Computed values

* Pb$_5$HgS$_6$ (C2/m), +1.6% biaxial strain in the (001) plane, other dimensions held: r2SCAN meta-GGA (remark: doubtful) hole mass (harmonic mean over directions) 0.509 m_e
* Cu$_2$SiSe$_3$ (Cc), -0.8% biaxial strain in the (010) plane: DFT (PBEsol) hole mass (harmonic mean over directions) 0.146 m_e, energy relative to the unstrained cell 1.118 meV/atom, mean in-plane stress, positive in tension -1.055 GPa